Computed values

When rutile-type nickel fluoride is calculated with MACE-MPA-0 (machine-learned potential), the lowest zone-center optical phonon frequency (negative if imaginary) is 26.36 1/cm.